interstitial H in amorphous In-Zn oxide (In:Zn = 1:2), Fermi level at the conduction band minimum, against ½H2 by HISS (remark: a learned potential made the glass; not checked against measurements) → σ$_{Ef}$ at the most stable site, over samples, q = +1 0.14 eV, σ(E$_f$) across samples (lowest-energy site, q = -1, only the hydride for q = -1) 0.14 eV
indium gallium zinc oxide (space group #160), substitutional Mg on the Ga site, ordered cell, defect charge -1 by DFT-PBEsol → Mg–O distance to the 3 nearest O neighbors 1.99 angstrom, longitudinal force constant Φ$_L$(Mg–O) for the 3 O atoms nearest to Mg 5.0 eV/Å², interatomic distance r(Mg–O) to the 4th closest O atom 2.03 angstrom, Mg–O stretching force constant for the 4th nearest O atom 3.8 eV/Å², interatomic distance r(Mg–O) to the 5th closest O atom 2.05 angstrom, Mg–O stretching force constant for the 5th nearest O atom 3.2 eV/Å²